Computed values

HSE06+BSE predicts that AlBN₂ (space group P3m1, No. 156) (under biaxial strain of -1% in the (0001) plane) has a 589 nm refractive index with excitonic contributions included of 2.265.
HSE06+BSE predicts that MgAl2Se4 (space group I-42m) has a 589 nm refractive index with excitonic contributions included of 2.583.
HSE06+BSE predicts that GeO₄Zr (space group I4₁/amd, No. 141) (+1% biaxial strain in (001), no Poisson relaxation) has a 589 nm refractive index with excitonic contributions included of 2.108.
HSE06+BSE predicts that the yttrium scandium indium nitride YScIn₂N₄ (space group C2/m, No. 12) has a 589 nm refractive index with excitonic contributions included of 3.051.
G0W0+BSE gives PbClI (space group Pnma) a 589 nm refractive index with excitonic contributions included of 3.006.
HSE06+BSE predicts that ordered Rb₀.₅Na₀.₅LiSe (space group P4mm, No. 99) (same cell size and shape as RbNaLi₂S₂) has a 589 nm refractive index with excitonic contributions included of 2.382.
HSE06+BSE predicts that the magnesium cadmium hafnium oxide Mg₅CdHfO₈ (space group Immm, No. 71) has a 589 nm refractive index with excitonic contributions included of 1.946.
HSE06+BSE predicts that Bi₂O₅Si (space group Cmc2₁, No. 36) (sheared by +3.6% between the [001] and [010] axes) has a 589 nm refractive index with excitonic contributions included of 2.295.